Simulation summary

Calculations on ordered AgGaSe1.5S0.5 (#5) with DFT (r2SCAN) yield a lattice thermal conductivity along a at 300 K by the Boltzmann equation in r2SCAN of 0.60 W/(m K), a lattice thermal conductivity along b at 300 K by the Boltzmann equation in r2SCAN of 0.64 W/(m K), a lattice thermal conductivity along c at 300 K by the Boltzmann equation in r2SCAN of 0.56 W/(m K), a free path beyond which half of the heat is carried at 300 K by the Boltzmann equation in r2SCAN of 4.8 nm, a mean lattice thermal conductivity with one isotope of each element at 300 K by the Boltzmann equation in r2SCAN of 0.59 W/(m K) and a share of the heat-carrying phonons' scattering that is by four-phonon collisions at 300 K by the Boltzmann equation in r2SCAN of 34.8 %.

With r2SCAN+rVV10, we obtain for AgInS4Si (#82) a magnetic moment of 0.00 μB/atom.

Calculations on Ca2LaRuO6 (Pc) with hybrid DFT (HSE06) yield a theoretical least direct gap of 2.89 eV and a theoretical band gap with spin-orbit coupling of 2.83 eV.

With DFT (r2SCAN), we obtain for the NiPdTe (100) surface (#129) (treated as non-magnetic) a surface energy of 0.42 J/m2.

Calculations on Gd2In5 (Cmmm) with DFT (r2SCAN) yield a formation energy of -0.54 eV/atom.

Calculations on ordered LiIn0.5Al0.5Se2 (#82) with r2SCAN's bands fitted to HSE06's (with spin-orbit coupling) yield a band gap of the bands used, in HSE06 with spin-orbit coupling of 3.12 eV.

Calculations on AlGeO2 (R-3m) with DFT (r2SCAN) yield a shear modulus of 97 GPa and a Young's modulus of 242 GPa.

Calculations on the (01-12) surface of Sc2ZrCo9 (R-3m) with DFT (r2SCAN) yield a work function of 3.99 eV.

Calculations on the ilmenite-type O3TiZn (10-14) surface with DFT (r2SCAN) yield a surface energy of 0.91 J/m2.

With harmonic phonons (r2SCAN+U, with PBEsol+U's Born charges), we obtain for CuMnNiO4 (#91) a lowest optical phonon at Γ (negative if imaginary) by r2SCAN+U of 65 cm⁻¹, a highest phonon at Γ without the LO shift by r2SCAN+U of 681 cm⁻¹, a lowest phonon among the waves that double the cell (negative if imaginary) by r2SCAN+U of 65 cm⁻¹, a most imaginary phonon (negative, or 0 if there is none) by r2SCAN+U of 0 cm⁻¹, a top of the phonon spectrum by r2SCAN+U of 690 cm⁻¹ and a mean phonon frequency by r2SCAN+U of 372 cm⁻¹.

Calculations on the F6InP (21-31) surface (#148) with r2SCAN+rVV10 yield a surface energy of 0.22 J/m2.

With full matrix elements in PBEsol, on HSE06's bands, we obtain for AsCl4Cs (#4) an electron mobility from full matrix elements of 2.1 cm²/(V s).